Calculated properties

According to r2SCAN+rVV10 and r2SCAN, Ca2ZnSb2 [Cmc21] has a maximum squared thickness-shear coupling factor of 27.2 %, a highest transverse thin-film piezoelectric coefficient e$_{31}$,f of 1.65 C/m² and a maximum energy harvesting figure of merit of 11.6 GPa.
At the DFT (r2SCAN) level, CdLi$_2$O$_4$Si [No. 31] shows a maximum squared thickness-shear coupling factor of 12.6 %, a highest transverse thin-film piezoelectric coefficient e$_{31}$,f of 1.07 C/m² and a maximum energy harvesting figure of merit of 15.9 GPa.